Simulation summary

r²SCAN+rVV10 run on CuO (P42/mmc) finished: density ρ = 6.20 g/cc, cohesive energy (E_coh) = 4.28 eV atom⁻¹; vs experiment: CuO (C2/c): cohesive energy = 744.8 kJ/mol (standard enthalpy of atomisation at 298 K); CuO (tenorite, C2/c): density = 6.4 g/cm³
DFT-r2SCAN run on Pt₄Ge (P4̄m2, no. 115) finished: V/N = 15.9 Å³/atom